{"compound": "La7YHf6", "space_group": "Amm2, #38", "method": "r2SCAN+SOC", "remark": "doubtful: it includes the strain energy of another functional's geometry", "energy relative to the composition-weighted average of Y4Hf3 and La4Hf3 in their I4/mmm forms [meV per atom]": -0.897}